Formula & Space group & Case & Functional & Remark & Result \\
\hline
tetragonal CsMg4PAs2 & P4/mmm, No. 123 & at 1.5 GPa & DFT-HSE06 & - & lowest zone-centre optic mode frequency (negative when imaginary) 49.22 1/cm \\
monoclinic LaYPd2O5 & Pm, No. 6 & - & DFT-PBEsol & - & bulk modulus K 147 GPa \\
tetragonal MnRh2Al3 & P4/mmm, No. 123 & +2% biaxial strain in the (110) plane & MACE-MPA-0 (machine-learned potential) & - & volume 13.7 Å³ per atom \\
Pb4CdTe5 & R-3m & - & PET-OMAD-S (machine-learned potential) & - & volume 32.0 Å³ per atom \\
trigonal TiNbNi2Zn2 & P-3m1, No. 164 & - & PET-OMat-S (machine-learned potential) & - & G_VRH 60.62 GPa; E_Hill 160.1 GPa; C11 254.8 GPa; C12 106.7 GPa; C13 90.64 GPa; C33 254.2 GPa \\
rhombohedral CaHgBr2 & R-3m, No. 166 & - & DFT-HSE06 & - & C44 -0.02 GPa \\
rhombohedral In2Al5As6Sb & R3m, No. 160 & - & DFT-r2SCAN & - & volume 25.2 Å³ per atom \\
monoclinic MoGaO3 & P21/m, No. 11 & - & HSE12s & not the ground state & total magnetic moment per atom 0.60 μB/atom \\
TiWInC & P63mc & - & DFT-HSE06 & without LO-TO splitting & highest Γ-point phonon frequency 697 1/cm \\
monoclinic NiCu2 & C2/m, No. 12 & on the lattice of PtCu2 & DFT-HSE06 & - & theoretical band gap 0.00 eV \\
rhombohedral RbAlC2O6 & R-3, No. 148 & - & mBEEF & - & theoretical band gap 5.33 eV \\
monoclinic AgSeO3 & P21/m, No. 11 & +1.5% biaxial strain in the (001) plane & MACE-MPA-0 (machine-learned potential) & - & energy relative to the unstrained structure 1.833 meV/atom; mean in-plane stress σ∥ (positive = tensile) 1.395 GPa \\
orthorhombic ordered Ge0.5Si0.5O2 & Cmmm, No. 65 & at 8 GPa & DFT-PBEsol & - & volume 8.4 Å³ per atom \\
tetragonal ordered Cd0.25Hg0.25Zn0.5S & P-42m, No. 111 & - & PET-OMat-S+D3(BJ) (machine-learned potential) & - & lowest zone-centre optic mode frequency (negative when imaginary) 39.12 1/cm; direction-averaged lattice contribution to the thermal conductivity at 300 K 3.795 W/m·K; κL (⊥ c, 300 K) 4.092 W/m·K; lattice thermal conductivity parallel to c (300 K) 3.201 W/m·K; mean phonon thermal conductivity κph at 300 K, excluding phonon-isotope scattering 3.924 W/m·K \\
orthorhombic InAgSn8 & C222, No. 21 & - & DFT-HSE06 & - & volume 26.8 Å³ per atom \\
MgPb3Sn2Se6 & P3m1 & +3.6% shear strain between [11-20] and [1-100] & HISS & doubtful: the cells may differ in a second way, such as a distortion that only some of them made, so their differences needn't come from the stated change & theoretical band gap 0.32 eV \\